First-principles data

## NaPt3B in P6/mmm, neutral B interstitial, 30-atom cell, from the pure elements
LAK results
remark: doubtful: it includes the strain energy of another functional's geometry
formation energy: 0.33 eV

## GeCr2SiTe6 in R3
MACE-MPA-0+D3(BJ) (machine-learned potential) results
formation energy: -0.18 eV/atom

## CaF2-type CoSi2, substitutional Ni impurity at the Co site, site fraction 1/8
WC results
remark: doubtful: it includes the strain energy of another functional's geometry
substitution energy: 0.05 eV

## Si2Ge5C in P3m1
PBEsol results
density of states within about 0.4 eV of the Fermi level: 0.117 states/eV per atom

## AuMg, thin (110)-oriented layer, ≈9 Å thick, Au → Cu substitution at the outermost Au sites
PBEsol results
density of states within about 0.2 eV of the Fermi level: 0.401 states/eV per atom

## K2MnF4 (001) in I4/mmm, film 19.7 angstroms in thickness
PBEsol results
surface energy: 0.23 J/m2

## SbNbTe4 in P2/m, substitutional Sn impurity at the Nb site, site fraction 1/4
MACE-MPA-0 (machine-learned potential) results
remark: doubtful: it relaxed to a cell whose proportions differ from the given one's by over 8%
substitution energy: 0.49 eV

## Al4GaAs2Sb3 in Cm
r2SCAN results
volume: 26.7 Å³/atom

## NiCu (110) in Pm-3m, film 4.0 angstroms in thickness
PBE results
magnetic moment: 0.24 μB/atom

## ordered GaSe0.5S0.5 in P3m1
HSE06@PBE results
theoretical smallest direct gap: 1.879 eV

## AlIn5As6 (010) in Cm, film 19.1 angstroms in thickness
PBE results
ionization potential: 4.89 eV

## L10 NiZn (110), film 9.6 angstroms in thickness
PBE results
work function: 4.43 eV

## PdTaNbS6 in Cm, atomically thin sheet, 2-layer
PBE+D3(BJ) results
cleavage energy: 0.54 J/m2

## CuBi (10-10) in P63/mmc, film 3.8 angstroms in thickness
PBE+D3(BJ) results
density of states within about 0.2 eV of the Fermi level: 0.194 states/eV per atom

## Sc4InN5 in I4/mmm
PET-OMAD-S (machine-learned potential) results
shear modulus (Hill average): 136.3 GPa
Young's modulus (Hill average): 331.7 GPa
elastic constant C11: 399.6 GPa
elastic constant C12: 83.08 GPa
elastic constant C13: 112.0 GPa
elastic constant C33: 346.4 GPa

## HfTi2VO8 in P-1
PBEsol results
magnetic moment: 0.08 μB/atom